Computed values

NiSc₃C₄(100) (Immm, orthorhombic), film thickness 5.1 Å; MACE-MPA-0 (machine-learned potential); specific surface energy 2.0 J/m2
Pt₄TiS₃Se₇ (P3m1, trigonal), neutral point defect Va_Se (site 1 of 7), supercell size: 45 atoms, reference: pure elements; MACE-MPA-0 (machine-learned potential) (remark: doubtful: it includes the strain energy of another functional's geometry); energy of formation 1.4 eV